Computed values

1. gas-phase reaction Co(tmeda)Cl2 + Si2H6 → CoH(tmeda)Cl + SiH3SiH2Cl, tmeda: tetramethylethylenediamine: ωB97X-D3(BJ) r_Si–Cl (new bond in product 2) 2.06 angstrom, Mayer bond order (MBO) of the newly formed Si–Cl bond in the second product 1.11, partial atomic charge (Hirshfeld) of the reaction-center Si in product 2 0.25 e
2. gaseous SiCl(OMe)⁻, doublet, anion of: chloro(methoxo)silicon: ωB97X-D3(BJ) interatomic distance d(Si-Cl) 2.275 angstrom, interatomic distance d(Si-O) 1.713 angstrom, Cl-Si-O bond angle 98 deg
3. gas-phase ligand-exchange TS for MoOCl4 + Si2H6 → MoH(O)Cl3 + SiH3SiH2Cl, on the singlet surface: ωB97X-D3(BJ) interatomic distance R(Si-Cl) of the incipient bond 2.52 angstrom, Mayer bond order of the forming Si-Cl bond 0.42
4. transition state for SiCl(CH3)3 + Si(CH3)(OSiH3)3 → Si(CH3)4 + SiCl(OSiH3)3 in the gas phase, singlet path, step 1 of 2; second reactant: a molecular model of a methyl; surface modeled: a low-k organosilicate: ωB97X-D3(BJ) (remark: another of the model's groups binds in the highest saddle, which may lie too low) d(Si–Cl) for the bond broken by the reaction 2.75 angstrom, Si–Cl Mayer BO (bond cleaved in the reaction) 0.35, d(Si–C) for the bond broken by the reaction 1.88 angstrom, Si–C Mayer BO (bond cleaved in the reaction) 1.00, Si–C distance (bond formed in the reaction) 2.36 angstrom, Mayer bond order of the new Si–C bond made by the reaction 0.43
5. the reactant complex of the gas-phase ligand exchange SiCl(CH3)3 + BH3 → SiH(CH3)3 + BH2Cl, singlet: ωB97X-D3(BJ) d(Si–Cl) for the bond broken by the reaction 2.12 angstrom, Si–Cl Mayer BO (bond cleaved in the reaction) 0.92, d(B–H) for the bond broken by the reaction 1.20 angstrom, B–H Mayer BO (bond cleaved in the reaction) 0.95, Si–H distance (bond formed in the reaction) 3.14 angstrom, Mayer bond order of the new Si–H bond made by the reaction 0.00
6. aqueous SiCl3-Cl, before any attack on the bond shown by the dash: B3LYP-D4/C-PCM Si-Cl bond distance (bond to the leaving group) 2.038 angstrom
7. gas-phase SiH2Cl2 + SiCl3 → SiH2Cl + SiCl4 abstraction transition state, doublet pathway: ωB97X-D3(BJ) distance between the Si and Cl atoms of the bond being broken 2.37 angstrom, Si-Cl Mayer bond order (breaking bond) 0.62, interatomic distance R(Si-Cl) of the incipient bond 2.30 angstrom, Mayer bond order of the forming Si-Cl bond 0.77
8. transition state for SiCl(CH3)3 + SiH3NHSiH3 → Si(CH3)3(N(SiH3)2) + HCl in the gas phase, singlet path; second reactant: a molecular model of an imide bridge; surface modeled: silicon nitride: ωB97X-D3(BJ) distance between the Si and Cl atoms of the bond being broken 2.37 angstrom, Si-Cl Mayer bond order (breaking bond) 0.72, distance between the H and N atoms of the bond being broken 1.03 angstrom, H-N Mayer bond order (breaking bond) 0.82, interatomic distance R(Si-N) of the incipient bond 2.09 angstrom, Mayer bond order of the forming Si-N bond 0.57
9. precursor complex in the gas-phase ligand metathesis of IrCl3 with Si2H6 giving IrHCl2 and SiH3SiH2Cl, S = 1: ωB97X-D3(BJ) Si–Cl distance (bond formed in the reaction) 3.28 angstrom, Mayer bond order of the new Si–Cl bond made by the reaction 0.05
10. first-order saddle point along the gas-phase silylation pathway from WCl5 + Si2H6 to W(SiH3)Cl4 + SiH3Cl, doublet pathway: ωB97X-D3(BJ) interatomic distance R(Si-Cl) of the incipient bond 2.24 angstrom, Mayer bond order of the forming Si-Cl bond 0.75
11. TS of the addition channel leading to WO(SiH2ClO)Cl3 in the gas-phase reaction of WO2Cl2 with SiH2Cl2, on the singlet surface: ωB97X-D3(BJ) distance between the Si and Cl atoms of the bond being broken 2.36 angstrom, Si-Cl Mayer bond order (breaking bond) 0.61, interatomic distance R(W-Cl) of the incipient bond 2.48 angstrom, Mayer bond order of the forming W-Cl bond 0.60, interatomic distance R(Si-O) of the incipient bond 1.83 angstrom, Mayer bond order of the forming Si-O bond 0.67
12. transition state of the gas-phase oxidative addition Ru(tmm)(CO)2 + SiH2Cl2 → Ru(SiH2Cl)(tmm)Cl(CO)2, singlet path; tmm: trimethylenemethane: ωB97X-D3(BJ) distance between the Si and Cl atoms of the bond being broken 2.18 angstrom, Si-Cl Mayer bond order (breaking bond) 0.84, interatomic distance R(Ru-Si) of the incipient bond 2.77 angstrom, Mayer bond order of the forming Ru-Si bond 0.28, interatomic distance R(Ru-Cl) of the incipient bond 2.45 angstrom, Mayer bond order of the forming Ru-Cl bond 0.47
13. product complex of the vapor-phase ligand redistribution IrCl3 + Si2H6 → IrHCl2 + SiH3SiH2Cl, S = 1: ωB97X-D3(BJ) Si–Cl distance (bond formed in the reaction) 2.09 angstrom, Mayer bond order of the new Si–Cl bond made by the reaction 1.01
14. gaseous SiCl2I2, name: dichlorodiiodosilane: ωB97X-D3(BJ) centre-to-ligand Si–Cl distance 2.027 angstrom, centre-to-ligand Si–I distance 2.391 angstrom, θ(Cl–Si–Cl) 109 deg, Cl-Si-I bond angle 109 deg, θ(I–Si–I) 110 deg
15. transition structure for the gas-phase addition of MoCl5 to the CH2SiH2CH2SiH2 ring to form Mo(CH2SiH2CH2SiH2Cl)Cl4, doublet path; second reactant: a molecular model of a carbosilane ring of two Si; surface modeled: a low-k organosilicate: ωB97X-V interatomic distance R(Si-Cl) of the incipient bond 2.53 angstrom, Mayer bond order of the forming Si-Cl bond 0.42
16. gaseous SiCl2(OiPr)⁻, singlet, anion of: dichloro(isopropoxo)silicon: ωB97X-D3(BJ) centre-to-ligand Si–Cl distance 2.247 angstrom, interatomic distance d(Si-O) 1.685 angstrom, θ(Cl–Si–Cl) 95 deg, Cl-Si-O bond angle 98 deg